Simulation summary

Compound, Symmetry, Functional, Electronic density of states near the Fermi level (within about 0.4 eV) [states/eV per atom]
ZrTi6Ge4, R-3m, vdW-DF2, 0.986